zirconium titanium selenide (Zr$_{2}$TiSe$_{6}$) (space group P-3m1, trigonal) by PBE -> volume 21.7 Å³ per atom
scandium titanium bismuth oxide (Sc$_{2}$TiBiO$_{6}$) (space group R3, rhombohedral) by PBEsol -> volume 12.3 Å³ per atom